Simulation summary

A complex of gallium-site lithium and nitrogen-site oxygen in wurtzite gallium(III) nitride (net magnetization 2 μB (q = +1), 1 μB (q = 0)) was studied in DD-r2SCAN (remark: from an extrapolated curve; such values missed their lab check), where its Franck–Condon shift dFC in charge state +1, from the geometry of charge state 0 equals 0.59 eV and its Huang-Rhys parameter for charge state +1, from the relaxed geometry of charge state 0 equals 15.
A complex of silicon-site germanium and carbon-site sulfur in 4H-silicon carbide (hexagonal-site C plus hexagonal-site Si, spin moment 0 μB at q = +2, 1 μB at q = +1) was studied in r2SCAN meta-GGA (remark: the pair isn't bound at some charges; from an extrapolated curve; such values missed their lab check), where its Franck–Condon shift dFC in charge state +1, from the geometry of charge state +2 equals 0.29 eV and its Huang-Rhys parameter for charge state +1, from the relaxed geometry of charge state +2 equals 5.8.
Within HISS, boron-site antimony in zinc-blende boron arsenide (net magnetization 0 μB (q = +2), 1 μB (q = +1)) (remark: such values missed their lab check) is found to have a Franck–Condon shift dFC in charge state +2, from the geometry of charge state +1 of 0.09 eV, a Huang-Rhys parameter for charge state +2, from the relaxed geometry of charge state +1 of 2.6, an effective vibrational quantum ħΩ at charge +2 along the generalized coordinate Q between charge states +2 and +1 of 35 meV, a Franck–Condon shift dFC in charge state +1, from the geometry of charge state +2 of 0.09 eV, a Huang-Rhys parameter for charge state +1, from the relaxed geometry of charge state +2 of 2.6 and an effective vibrational quantum ħΩ at charge +1 along the generalized coordinate Q between charge states +2 and +1 of 33 meV.
Within r2SCAN meta-GGA, a complex of a substitutional sulfur atom and a substitutional sulfur atom in diamond cubic silicon (space group Fd-3m) (net magnetization 0 μB (q = +2), 1 μB (q = +1)) (remark: depends on the cell's size; such values missed their lab check) is found to have a Franck–Condon shift dFC in charge state +2, from the geometry of charge state +1 of 0.02 eV, a Huang-Rhys parameter for charge state +2, from the relaxed geometry of charge state +1 of 0.80, an effective vibrational quantum ħΩ at charge +2 along the generalized coordinate Q between charge states +2 and +1 of 25 meV, a Franck–Condon shift dFC in charge state +1, from the geometry of charge state +2 of 0.02 eV, a Huang-Rhys parameter for charge state +1, from the relaxed geometry of charge state +2 of 0.78 and an effective vibrational quantum ħΩ at charge +1 along the generalized coordinate Q between charge states +2 and +1 of 24 meV.
N on O's site in Si2N2O (space group Cmc21) (net spin 2 μB at charge +1 and 1 μB at charge 0, in a metastable form at charge 0) was studied in HSE06 hybrid DFT (remark: from an extrapolated curve; such values missed their lab check), where its Franck–Condon shift dFC in charge state +1, from the geometry of charge state 0 equals 0.86 eV and its Huang-Rhys parameter for charge state +1, from the relaxed geometry of charge state 0 equals 16.
Within r2SCAN meta-GGA, a complex of hafnium-site tin and the hydrogen interstitial in monoclinic hafnia (space group P2_1/c) (total magnetic moment 0 μB for q = -1 and 1 μB for q = -2, metastable configuration at q = -1) (remark: one charge is never the lowest (negative U); the pair isn't bound at some charges; such values missed their lab check) is found to have a Franck–Condon shift dFC in charge state -1, from the geometry of charge state -2 of 1.25 eV, a Huang-Rhys parameter for charge state -1, from the relaxed geometry of charge state -2 of 25, an effective vibrational quantum ħΩ at charge -1 along the generalized coordinate Q between charge states -1 and -2 of 45 meV and an effective vibrational quantum ħΩ at charge -2 along the generalized coordinate Q between charge states -1 and -2 of 35 meV.
A complex of gallium-site tin and the fluorine interstitial in monoclinic IGZO (space group P2/m) (cation-ordered structure, total magnetic moment 1 μB for q = +1 and 0 μB for q = 0) was studied in HSE06 hybrid DFT (remark: from an extrapolated curve; such values missed their lab check), where its Franck–Condon shift dFC in charge state +1, from the geometry of charge state 0 equals 1.31 eV.
The iron interstitial in zinc-blende gallium(III) arsenide (total magnetic moment 4 μB for q = +2 and 3 μB for q = +1, metastable configuration at q = +1) was studied in HISS (remark: such values missed their lab check), where its Franck–Condon shift dFC in charge state +2, from the geometry of charge state +1 equals 0.15 eV, its Huang-Rhys parameter for charge state +2, from the relaxed geometry of charge state +1 equals 8.6, its effective vibrational quantum ħΩ at charge +2 along the generalized coordinate Q between charge states +2 and +1 equals 17 meV, its Franck–Condon shift dFC in charge state +1, from the geometry of charge state +2 equals 0.16 eV, its Huang-Rhys parameter for charge state +1, from the relaxed geometry of charge state +2 equals 8.6 and its effective vibrational quantum ħΩ at charge +1 along the generalized coordinate Q between charge states +2 and +1 equals 18 meV.
Within r2SCAN meta-GGA, oxygen-site carbon in m-zirconium dioxide (O site with 4 Zr ligands, mean bond length 2.21 Å, net spin moment 0 μB when the charge is 0 and 1 μB when it is -1, metastable geometry at charge 0) (remark: one charge is never the lowest (negative U); a lower electronic state was found; such values missed their lab check) is found to have a Franck–Condon shift dFC in charge state 0, from the geometry of charge state -1 of 1.25 eV.
Within HSE06 hybrid DFT, a complex of nitrogen-site oxygen and the hydrogen interstitial in wurtzite aluminum nitride (space group P6_3mc) (net magnetization 1 μB (q = +1), 0 μB (q = 0)) (remark: one charge is never the lowest (negative U); such values missed their lab check) is found to have a Franck–Condon shift dFC in charge state +1, from the geometry of charge state 0 of 1.21 eV, a Huang-Rhys parameter for charge state +1, from the relaxed geometry of charge state 0 of 18, an effective vibrational quantum ħΩ at charge +1 along the generalized coordinate Q between charge states +1 and 0 of 62 meV, a Franck–Condon shift dFC in charge state 0, from the geometry of charge state +1 of 1.58 eV, a Huang-Rhys parameter for charge state 0, from the relaxed geometry of charge state +1 of 20 and an effective vibrational quantum ħΩ at charge 0 along the generalized coordinate Q between charge states +1 and 0 of 74 meV.
Aluminum-site chromium in rhombohedral LAO (space group R-3c) (net magnetization 1 μB (q = +2), 2 μB (q = +1)) was studied in HISS (remark: a lower electronic state was found; such values missed their lab check), where its Franck–Condon shift dFC in charge state +2, from the geometry of charge state +1 equals 0.94 eV, its Huang-Rhys parameter for charge state +2, from the relaxed geometry of charge state +1 equals 17, its effective vibrational quantum ħΩ at charge +2 along the generalized coordinate Q between charge states +2 and +1 equals 47 meV, its Franck–Condon shift dFC in charge state +1, from the geometry of charge state +2 equals 1.01 eV, its Huang-Rhys parameter for charge state +1, from the relaxed geometry of charge state +2 equals 18 and its effective vibrational quantum ħΩ at charge +1 along the generalized coordinate Q between charge states +2 and +1 equals 48 meV.
Within HSE06 hybrid DFT, yttrium-site calcium in C-type yttria (Y site with O coordination number 6 and average bond distance 2.28 Å, supercell moment 1 μB for charge 0, 0 μB for charge -1) (remark: the same atoms are lower as another defect; from an extrapolated curve; such values missed their lab check) is found to have a Franck–Condon shift dFC in charge state 0, from the geometry of charge state -1 of 1.00 eV and a Huang-Rhys parameter for charge state 0, from the relaxed geometry of charge state -1 of 28.